ordered Ga0.75Al0.25P (space group #121), free carriers (electrons) by HSE06 + SOC → Seebeck coefficient at 900 K (doping 1e+18 per cm³) -663 μV/K, Seebeck coefficient at 900 K (doping 1e+19 per cm³) -465 μV/K, Seebeck coefficient at 900 K (doping 1e+20 per cm³) -272 μV/K, Seebeck coefficient at 900 K (doping 1e+21 per cm³) -116 μV/K
In1 P3 (space group #166) by r2SCAN meta-GGA → resistivity rise at 300 K 0.38 % per K, resistivity at 77 K 11 μΩ cm, resistivity of 8nm wire along best of three axes at 300 K 190 μΩ cm, current weighted mean free path at 300 K 14 nm, Drude lifetime at 300 K 22 fs, electronic thermal conductivity by Wiedemann Franz at 300 K 9.5 W/(m K)